Calculated properties

* interstitial oxygen near the interface between amorphous ZrO2 and the underlying amorphous Al2O3, 2.7 Å into the amorphous Al2O3 from interface 1, bonded to 1 Al + 1 O at charge +2, bonded to 2 Al + 1 Zr at charge -2: TASK (remark: one site in one model; the same calculation in HSE06 missed its lab check) trap energy ET − EV for the +2/0 transition, with respect to the a-ZrO2 valence band 0.44 eV